DFT results

Formula & Symmetry & System & Method & Remark & E_vac − E_F [eV] \\
\hline
(001) tetragonal Ir2Mo surface & I41/amd, no. 141 & film thickness 5.8 Å & HSE06 & - & 5.01 \\
(110) orthorhombic Pd3HfSc2Ge3 surface & Amm2, no. 38 & film thickness 5.5 Å & r²SCAN & - & 3.94 \\
(110) tetragonal RuMo2Ti2 surface & I4/mmm, no. 139 & film thickness 8.7 Å & HSE12s & - & 4.53 \\
(10-10) hexagonal Ni3MnMg2 surface & P63/mmc, no. 194 & film thickness 4.2 Å & HISS & doubtful & 3.48 \\
(100) monoclinic Au3SrSi2 surface & C2/m, no. 12 & film thickness 21.9 Å & rev-vdW-DF2 & - & 3.95 \\
Ti2HfSe & - & film, in (110) orientation,, around 10 Å in thickness, indices relative to the ordered structure's axes & HISS & doubtful: this k-mesh is coarse for a metal & 3.23 \\
NaFeF3 & Pnma & (001) surface, 8.1 Å film & PBEsol & - & 3.50 \\
(100) monoclinic Sn2Ag3Au4 surface & C2/m, no. 12 & film thickness 4.4 Å & r²SCAN & - & 4.01 \\
ScCoC2 & - & (100) film, about 12 Å thick & PBEsol & - & 3.98 \\
FeMn3 & - & film, in (0001) orientation,, ~12 Å thick ({0001} of the parent hexagonal lattice) & HSE06 & - & 5.02 \\
(110) cubic ZnPdRhY surface & F-43m, no. 216 & film thickness 6.8 Å & HLE17 & - & 3.87 \\
(110) monoclinic VNb5 surface & C2/m, no. 12 & film thickness 6.1 Å & PBEsol & - & 3.64 \\
Sr2Ni3 & P-3m1 & (10-10) surface, 3.5 Å film & TM & - & 3.26 \\
RhBaTeO6 & - & film, in (11-20) orientation,, thickness ≈ 8 Å, indices referred to the ordered cell, S substituted for the outermost O & r²SCAN & - & 5.70 \\
(10-10) hexagonal Sn2Al3FeY3 surface & P-62m, no. 189 & film thickness 12.4 Å & mBEEF & - & 3.40 \\
(11-20) rhombohedral BiSnIn2Au2 surface & R3m, no. 160 & film thickness 4.6 Å & HSEsol & doubtful & 4.30 \\
(100) tetragonal Ga2Co5Mn surface & I4/mmm, no. 139 & film thickness 10.0 Å & PBEsol & - & 4.83 \\
(010) monoclinic Sn3Pt2MgSr2 surface & Cm, no. 8 & film thickness 4.4 Å & PBEsol & - & 3.41 \\
(001) tetragonal Ir4Mn surface & I4/m, no. 87 & film thickness 7.6 Å & HSEsol & not the ground state & 5.20 \\
HfTiV2Se8 & C2/m & sheet, 2 layers & r2SCAN+D3(BJ) & - & 5.72 \\
(001) monoclinic Ni2Pt2CoMn surface & P2/m, no. 10 & film thickness 12.7 Å & LDA & - & 5.20 \\
CoNi2Zn & P4/mmm & (110) surface, 5.3 Å film & optPBE-vdW & - & 4.89 \\
Au8Sb & - & film, in (110) orientation,, about 13 Å thick, with silver in place of the outermost gold & EV93 & - & 3.65 \\
LaSnO & P4/nmm & (100) surface, 6.1 Å film & HSEsol & - & 2.72 \\